{"compound": "PuFe₃B₂", "space_group": "P6/mmm, no. 191", "method": "MS-PBEl", "remark": "doubtful", "near-Fermi-level density of states (DOS, window half-width ≈ 0.2 eV) [states/eV per atom]": 1.266, "electron spin polarization in an energy window around E_F [%]": 71.92, "maximum spin magnetic moment on a single atom [μB]": 4.635}
{"compound": "Zr2CoZn", "space_group": "P4/mmm", "system": "on the lattice of Ti2CoZn", "method": "LDA", "near-Fermi-level density of states (DOS, window half-width ≈ 0.2 eV) [states/eV per atom]": 0.779, "average v_F [10⁵ m/s]": 3.260}